Calculated properties

La2Ni2In (space group P4/mbm)
functional: MACE-MPA-0 (machine-learned potential)
formation enthalpy: -0.5 eV per atom

rhombohedral PbSnSe2 (space group R-3m, rhombohedral), indium-for-lead substitution (In_Pb), 1 of 7 replaced
functional: HSE03
calculated width of the largest electronic gap close to EF: 0.315 eV
calculated ε(lowest unoccupied) − ε(highest occupied): 0.000 eV